[LDA] InSbSTe2, nanosheet, in the unit cell of BiSbSTe2: theoretical E_gap = 0.48 eV
[LDA] Ga2PBi in R3m, no. 160, -1% axial strain in the [0001] direction: theoretical E_gap = 0.00 eV